Simulation summary

HSE06 gives NiMg<sub>3</sub>O<sub>4</sub> (space group Pm-3m) a magnetic moment of 0.00 μB/atom.
SevenNet-l3i5 (machine-learned potential) gives Zn<sub>3</sub>Cd<sub>2</sub>Se<sub>2</sub>Te<sub>3</sub> (space group Cm) (remark: without LO-TO splitting) a highest optical phonon frequency at Γ of 192 cm⁻¹.
PBE predicts that GeSi4C5 (space group P3m1) (on the lattice of SnSi4C5) has a reciprocal of the direction-averaged inverse hole effective mass of 0.517 m0.
r²SCAN predicts that bismuth antimonide (BiSb) (space group P4/mmm) (input structure in space group P4/mmm) has a mean atomic volume of 32.1 A^3/atom.
PET-OMat-S (machine-learned potential) gives NiMnC<sub>2</sub>O<sub>6</sub> (space group R-3) (remark: without LO-TO splitting) a highest optical phonon frequency at Γ of 1391 cm⁻¹.
PBEsol predicts that Ga<sub>2</sub>BAl<sub>3</sub>N<sub>6</sub> (space group P31m) has a conduction-band effective mass of 0.29 m0.
r²SCAN predicts that ZrHf<sub>5</sub>N<sub>6</sub> (space group P2/m) (-1% (001) biaxial strain) has a mean atomic volume of 11.4 A^3/atom.
EAM (force field) predicts that PdCo<sub>4</sub>Fe<sub>5</sub> (space group P4/m) has a lowest Γ-point phonon frequency excluding acoustic modes (imaginary reported as negative) of 102.1 cm⁻¹.
PBE predicts that Ni<sub>6</sub>Si<sub>2</sub>Ge (space group P-6) (remark: doubtful: it includes the strain energy of another functional's geometry) has an enthalpy of formation of -0.46 eV/atom.
PBE predicts that GeSi<sub>2</sub>O<sub>6</sub> (space group C222) (-3% (001) biaxial strain) has a calculated E<sub>g</sub> of 4.55 eV.
HSE06@PBE gives Mg2HgO3 (space group P-3m1) a calculated minimum direct band gap of 2.437 eV.
GW (G0W0@PBEsol) gives CaMg2Sb2 (space group P-3m1) (+1.5% biaxial strain in the (0001) plane) a calculated minimum direct band gap of 1.673 eV.
r²SCAN gives SnKP (space group P6<sub>3</sub>mc) a single-crystal elastic constant C13 of 15.90 GPa, a single-crystal elastic constant C33 of 48.93 GPa, a single-crystal elastic constant C44 of 18.21 GPa, a VRH Poisson's ratio of 0.230, a longitudinal wave velocity of the polycrystalline aggregate of 4.133 km s⁻¹ and a S-wave velocity of the polycrystalline material of 2.446 km s⁻¹.
EAM (force field) gives Cu<sub>5</sub>Fe<sub>3</sub> (space group Pmm2) a lowest Γ-point phonon frequency excluding acoustic modes (imaginary reported as negative) of 90.32 cm⁻¹.
PET-OMAD-S+D3(BJ) (machine-learned potential) predicts that ordered InSe<sub>0.5</sub>S<sub>0.5</sub> (space group R3m) (under biaxial strain of +1.5% in the (0001) plane, other dimensions fixed) (remark: without LO-TO splitting) has a highest optical phonon frequency at Γ of 259 cm⁻¹.
PBEsol gives W2MoSi6 (space group C222) (+2.4% biaxial strain in the (100) plane) an a-axis lattice constant of 4.522 angstrom, a lattice parameter b of 8.120 angstrom, a c-axis length of 6.748 angstrom, a D<sub>calc</sub> of 8.473 g/cc, a nearest-neighbor distance averaged over all atoms of 2.598 angstrom and a distance from silicon to the closest atom in its first coordination shell of 2.591 angstrom.